Within DD-PBE0 on HSE06 geometries, a defect pair of F at an interstitial site and Ga incorporated on the In sublattice (F_i–Ga_In) in bixbyite indium(III) oxide (charge 0, spin 1/2, on the In site with 6 O at a mean 2.18 Å, about C1 symmetry, nucleus: In with 6 O at 2.13 to 2.24 Å, 3.47 Å from the atom with the most spin) is found to have a quadrupolar coupling constant CQ of ¹¹⁵In of -112 MHz and a spin density integrated over the atom's Voronoi cell of -0.002 electrons.
A defect pair of an O vacancy defect and an O vacancy defect (v_O–v_O) in IGZO (P2/m) (Ga and Zn ordered in rows, charge +1, spin 1/2, on the O site with 3 In and 1 Zn at a mean 2.12 Å and the O site with 3 In and 1 Zn at a mean 2.12 Å, about C2h symmetry, nucleus: In with 5 O at 2.12 to 2.20 Å, with the most spin, mean of 2 alike) was studied in DD-PBE0 on HSE06 geometries (remark: this charge is never the stable one), where its quadrupolar coupling constant CQ of ¹¹⁵In equals 154 MHz and its spin density integrated over the atom's Voronoi cell equals 0.136 electrons.